Computed values

1. RuO4 on clean W(110), adsorbed without dissociation, 0.88/nm²: r2SCAN+rVV10 (remark: partly dissociated, with a bond stretched by over 18%; at best metastable, as a reacted form is lower in r2SCAN+rVV10) shortest O(adsorbate)-W(surface) bond length 2.07 Å, largest change in Ru-O bond length on adsorption 0.419 Å